Computed values

| formula | theory | remark | static dielectric constant |
|---|---|---|---|
| amorphous Si67Zr17Y16 oxynitride with 33% N | r2SCAN | a learned potential made the glass | 10.5 |
| melt-quenched amorphous B$_{59}$N$_{30}$H$_{11}$ (at.%, 1.821 g/cm3) | r2SCAN | a learned potential made the glass | 5.71 |